First-principles data

A surface Al atom (bonded to 7 Al, and to F of the adsorbate; 0.1 Å above the adsorbate-free surface's top heavy atom) beside reacted ClF3 (split into Cl (on Al) and 3 × F (on Al)) on bare (111)-oriented aluminum surface (surface coverage 0.91 nm⁻²) was studied in r²SCAN ΔSCF on r²SCAN+rVV10 geometries (remark: its lab check passed, but had no case like this; other products may be lower), where its Al 2p3/2 core-level binding energy relative to EF (calibrated against one experimental peak) equals 73.38 eV, its Al 2p3/2 binding energy shift relative to the substrate peak equals 0.73 eV, its initial-state term of ΔEB(Al 2p3/2) relative to the substrate line equals 0.76 eV and its final-state contribution to the Al 2p3/2 core-level shift relative to the substrate peak equals -0.03 eV.